First-principles data

Task: estimate the G₀W₀@r2SCAN result for LaPO4 (space group I41/amd, tetragonal).
Answer: theoretical excess of the least direct gap over the band gap by G0W0, before the exciton 0.00 eV